Calculated properties

With r2SCAN on HSE06 geometries, we obtain for a Mn dopant on a Si site in zinc-blende SiC (3C polytype, charge 0, spin 3/2, about Cs symmetry, nucleus: Si with 4 C at 1.88 to 1.89 Å, 3.09 Å from the atom with the most spin, mean of 2 alike, the lower in isotropic coupling's size of 2 such) a spin-up minus spin-down electron count in the atom's Voronoi cell of 0.012 electrons.
With DD-PBE0 on HSE06 geometries, we obtain for a Sn dopant on a Hf site complexed with N at an interstitial site in baddeleyite-type HfO2 (charge +2, spin 1/2, about C1 symmetry, nucleus: Hf with 7 O at 2.02 to 2.24 Å and 1 N at 2.60 Å, 2.6 Å from the atom with the most spin) a spin-up minus spin-down electron count in the atom's Voronoi cell of 0.001 electrons.